First-principles data

[optB88-vdW//rev-vdW-DF2] C₂H₂ adsorbed on Si-terminated PtSi(011) (axes b < a < c) (remark: the same calculation in rev-vdW-DF2 missed its lab check): binding energy to the surface (negative if bound) = -2.25 eV, energy of formation from CH₄(g) and H₂(g) = 2.18 eV